DFT results

Calculations on Cr3Si-type V3As with r2SCAN yield a lowest plasmon of 21.37 eV. With r2SCAN, we obtain for AmN (#225) a lowest plasmon of 13.66 eV.